r²SCAN predicts that near-interfacial interstitial C in a stack of nitrided SiO2 on the polar faces of 4H-SiC (2.2 Å into the amorphous SiO2 from interface 2, the C face, (000-1), of 4H-SiC against nitrided SiO2, bonded to 1 O + 1 Si at charge +2, bonded to 1 O + 2 Si at charge -2) (remark: one site in one model; includes a wider rearrangement of the stack; not converged with the cell's size; the same calculation in HSE06 missed its lab check) has a thermodynamic charge-state transition energy (+2/0) measured from the valence band top of 4H-SiC of 0.57 eV.